r²SCAN+rVV10 run on a-SiO2 with 4.1 surface OH sites per nm², etch step (*O)2SiF2 + NH3(g) → (*O)SiF2(NH2) + *OH (NH3 breaking the Si-O back bond; once the site has reacted with 1 HF), at the Si that starts bonded to F at 1.57, F at 1.58, O at 1.59 and O at 1.61 Å, whose 1.59 Å bond breaks, 1.45 nm² cell (remark: one patch of a glass that a learned potential made; one site of one small amorphous model; other bonds change too; the saddle covers only part of the step; the surface is metastable, as it has a lower form) finished: zero-point correction to the activation barrier (from the adsorbed state) = 0.03 eV, zero-point correction to the transition-state energy (relative to the separated reactants) = 0.13 eV
r²SCAN+rVV10 run on GaN(0001), with OH on three in four of the top Ga atoms and H2O on the rest, etch step *Ga + *OH + HF(g) + H2O(g) → *Ga-F + H2O(g) + H2O(g) (HF turning OH into H2O, with H2O as the proton's relay), 1.05 nm² cell (remark: other bonds change too; the polar slab has an unscreened field; the surface is metastable, as it has a lower form) finished: zero-point correction to the activation barrier (from the adsorbed state) = -0.05 eV, zero-point correction to the co-adsorption energy of both molecules before reaction = 0.25 eV
r²SCAN+rVV10 run on bare (001) surface of β-Mo2N, etch step HBr(g) → Br (on 2 Mo) + H (on 1 N) (HBr splitting its H-Br bond, starting over Mo and N), 1.44 nm² cell (remark: r2SCAN+rVV10's magnetism here may be an artefact; the surface is metastable, as it has a lower form) finished: zero-point correction to the activation barrier (from the adsorbed state) = -0.03 eV, zero-point correction to the transition-state energy (relative to the separated reactants) = 0.00 eV, zero-point correction to the adsorption energy before reaction = 0.03 eV, zero-point correction to the reaction energy (from the separated reactants to the product) = 0.15 eV
r²SCAN+rVV10 run on pristine Rh(111) surface, reaction MoCl5 → MoCl4* + Cl* (dissociative adsorption), 0.99 nm² cell (remark: r2SCAN+rVV10's magnetism here may be an artefact) finished: zero-point correction to the activation barrier (from the adsorbed state) = -0.01 eV, zero-point correction to the transition-state energy (relative to the separated reactants) = 0.01 eV, zero-point correction to the adsorption energy before reaction = 0.02 eV, zero-point correction to the reaction energy (from the separated reactants to the product) = 0.01 eV
r²SCAN+rVV10 run on bare monoclinic HfO2(-111), ligand transfer O* + TiF4 → O-TiF3* + F*, which hands F to a top Hf atom (originally bonded to 6 O), 1.31 nm² cell finished: zero-point correction to the activation barrier (from the adsorbed state) = -0.03 eV, zero-point correction to the transition-state energy (relative to the separated reactants) = 0.04 eV, zero-point correction to the adsorption energy before reaction = 0.07 eV, zero-point correction to the reaction energy (from the separated reactants to the product) = 0.04 eV
r²SCAN+rVV10 run on otherwise unpassivated Si(001)-(2×1), reaction CH3* + H* → CH4(g) (recombinative desorption) at neighbouring atoms of two dimers in one row (Ge-CH3 and Ge-H), 2.36 nm² cell (remark: the reference surface relaxed to a lower form) finished: zero-point correction to the activation barrier = -0.11 eV, zero-point correction to the reaction energy (to the separated products) = 0.01 eV
r²SCAN+rVV10 run on pristine Ru(0001) surface, reaction NMe2* + H* → HNMe2 (ligand's removal by adsorbed hydrogen; following HNMe2 → NMe2* + H*), 1.01 nm² cell finished: zero-point correction to the activation barrier = -0.09 eV, zero-point correction to the reaction energy (to the separated products) = 0.15 eV
r²SCAN+rVV10 run on AlN(10-10), with one NH2 on each top Al and one H on each top N, reaction N-H* + Sn(NMe2)4 → N-Sn(NMe2)3* + HNMe2 (first ligand exchange), 0.93 nm² cell (remark: crowded by its periodic images) finished: zero-point correction to the activation barrier (from the adsorbed state) = -0.10 eV, zero-point correction to the transition-state energy (relative to the separated reactants) = -0.09 eV
r²SCAN+rVV10 run on pristine Cu(111) surface, reaction RuO4 → RuO3* + O* (dissociative adsorption), 0.88 nm² cell (remark: a structure isn't fully relaxed; the saddle covers only a later part of the step) finished: zero-point correction to the activation barrier (from the adsorbed state) = -0.02 eV, zero-point correction to the transition-state energy (relative to the separated reactants) = -0.05 eV
r²SCAN+rVV10 run on H/Ge(001)-(2×1) with ε∥ = +1.5%, reaction H* + H* → H2(g) (recombinative desorption; both atoms leave one Ge atom) with both atoms from the first of two neighbouring top atoms that aren't dimerised (GeH-H and GeH-H), 2.64 nm² cell finished: zero-point correction to the activation barrier = -0.11 eV, zero-point correction to the reaction energy (to the separated products) = -0.13 eV
r²SCAN+rVV10 run on hydroxylated monoclinic ZrO2(-111), with 2.3 terminal OH, 2.3 bridging OH and 2.3 H2O per nm², reaction O-H* + Hf(NEtMe)4 → O-Hf(NEtMe)3* + HNEtMe (first ligand exchange), 1.33 nm² cell (remark: the saddle covers only a later part of the step) finished: zero-point correction to the activation barrier (from the start of the path) = -0.01 eV, zero-point correction to the transition-state energy (relative to the separated reactants) = 0.02 eV
r²SCAN+rVV10 run on Cl-covered Si(110), reaction SiH3(g) + Cl* → SiH3Cl(g) (abstraction by a radical) at a surface Si atom, 1.25 nm² cell (remark: includes the strain of a crowded layer) finished: zero-point correction to the activation barrier (from the adsorbed state) = -0.01 eV, zero-point correction to the transition-state energy (relative to the separated reactants) = 0.02 eV, zero-point correction to the adsorption energy before reaction = 0.03 eV, zero-point correction to the reaction energy (from the separated reactants to the separated products) = 0.08 eV
r²SCAN+rVV10 run on bare (0001) surface of β-Si3N4, etch step CF4(g) → CF2 (on 1 N) + 2 F (each on 1 Si) (CF4 breaking its C-F bond), 1.50 nm² cell (remark: the surface is metastable, as it has a lower form) finished: zero-point correction to the activation barrier (from the adsorbed state) = -0.06 eV, zero-point correction to the transition-state energy (relative to the separated reactants) = -0.03 eV, zero-point correction to the adsorption energy before reaction = 0.03 eV, zero-point correction to the reaction energy (from the separated reactants to the product) = 0.04 eV
r²SCAN+rVV10 run on RuAl(110) at a terrace F density of 1.0 per nm², etch step *AlF + *F → AlF2(g) (the Al is an adatom, and takes F from the terrace), 1.00 nm² cell (remark: r2SCAN+rVV10's magnetism here may be an artefact) finished: zero-point correction to the activation barrier = -0.01 eV
r²SCAN+rVV10 run on fluorinated wurtzite ZnO(10-10), with 11.9 F per nm², ligand transfer F* + SiCl(CH3)3 → Cl* + SiF(CH3)3, which hands Cl to a top Zn atom (originally bonded to 4 F and 1 O), 1.34 nm² cell (remark: the surface is metastable, as it has a lower form) finished: zero-point correction to the activation barrier (from the adsorbed state) = -0.01 eV, zero-point correction to the transition-state energy (relative to the separated reactants) = -0.01 eV, zero-point correction to the adsorption energy before reaction = 0 eV, zero-point correction to the reaction energy (from the separated reactants to the separated products) = 0.01 eV
r²SCAN+rVV10 run on fluorinated α-Al2O3(0001), θ(F) = 15.3 nm⁻², ligand transfer F* + CCl4 → Cl* + CFCl3, which hands Cl to a top Al atom (originally bonded to 3 O and 3 F), 1.37 nm² cell finished: zero-point correction to the activation barrier (from the adsorbed state) = -0.02 eV, zero-point correction to the transition-state energy (relative to the separated reactants) = -0.01 eV, zero-point correction to the adsorption energy before reaction = 0.01 eV